DFT results

Formula & Symmetry & Theory & Result \\
\hline
La2Cu4SnGe3 & P-4m2 & DFT-r2SCAN & real dielectric function ε1(633 nm) 1.4; imaginary part of the dielectric function at 633 nm 19 \\
SrCaCuGe3 & Fmmm, No. 69 & DFT-r2SCAN & DOS(EF) 0.15 per eV per atom \\